First-principles data

Compound & Space group & Theory & Remark & Excess enthalpy over a mechanical mixture of Fm-3m SrCl2 and Fm-3m SrBr2 [meV/atom] \\
\hline
SrBrCl & F-43m & PET-OMAD-S (machine-learned potential) & - & 15.46 \\
Sr4Br7Cl & P-43m, cubic & PBEsol+D3(BJ) & doubtful: it includes the strain energy of another functional's geometry & 6.107 \\